Calculated properties

tetragonal calcium zinc manganese oxide (CaZnMnO4) (space group No. 107)
functional: PBEsol
hole conductivity effective mass (directional harmonic mean): 2.147 mₑ
maximum local spin moment: 2.480 μB

orthorhombic Pb2SbTaO6 (space group No. 38)
functional: PBEsol
hole conductivity effective mass (directional harmonic mean): 0.476 mₑ

monoclinic magnesium gallium aluminum oxide (Mg2GaAl3O8) (space group No. 8), uniaxially strained by +2.4% along [010]
functional: PBEsol
hole conductivity effective mass (directional harmonic mean): 1.166 mₑ
strain energy per atom: 2.548 meV atom⁻¹
stress along the uniaxial loading direction (positive for tension): 3.458 GPa

monoclinic GeSiO4 (space group No. 5)
functional: PBE+U
remark: doubtful
hole conductivity effective mass (directional harmonic mean): 3.485 mₑ

monoclinic Sn3Ge2SiN8 (space group No. 6)
functional: RPBE
remark: doubtful
hole conductivity effective mass (directional harmonic mean): 1.808 mₑ

cubic Rb2SiF6, uniaxially strained by +1% along [001]
functional: r2SCAN
remark: doubtful
hole conductivity effective mass (directional harmonic mean): 8.901 mₑ

monoclinic scandium aluminum oxide (ScAl3O6) (space group No. 8), +2.4% (100) biaxial strain
functional: PBEsol
hole conductivity effective mass (directional harmonic mean): 4.265 mₑ
strain energy per atom: 10.33 meV atom⁻¹
⟨σ∥⟩ (tension positive): 6.686 GPa

PbMgSSe (space group P3m1)
functional: PBE
hole conductivity effective mass (directional harmonic mean): 0.625 mₑ